- CoGaO3 (C2/m), no spin: r²SCAN+U V/N 9.8 A^3/atom
- Ba2CuCoN2 (Cmcm): r²SCAN net magnetization 0.00 Bohr magnetons per atom
- RhPd2 (P-3m1): r²SCAN volumetric mass density 12.04 g/cc, decomposition energy (negative if stable) 28 meV per atom, E_coh 4.52 eV per atom, N(EF) 1.64 per eV per atom
- Na3PbTi2(CN2)6 (R3): r²SCAN (remark: the magnetic order is undecided) net magnetization 0.04 Bohr magnetons per atom